DFT results

With r2SCAN, we obtain for Si substituting for Al at the coincidence interface of IrAl(110) with Ta-terminated WC-type TaN(0001) (one solute atom per 1.14 nm², matched at 9:16 surface cells, rotated by 5.9°, TaN strained by -0.4% and -4.2%) (remark: not checked against measurements; an idealized interface, with no sites tried inside the TaN; the host has moments that may be an artifact; the conductor would break within itself first) a free-surface segregation energy from a substitutional site in bulk IrAl (negative if bound) (solute on the IrAl fracture surface) of -1.29 eV.